wurtzite GaN [P63mc], Fe on Ga's site next to a vacancy of N, charge 0, spin 2, about Cs symmetry, nucleus: Ga with 3 N at 1.94 Å, 3.08 Å from the atom with the most spin by PBEsol on HSE06 geometries → ⁶⁹Ga quadrupole coupling constant 40.6 MHz, spin-up minus spin-down electron count in the atom's Voronoi cell 0.021 electrons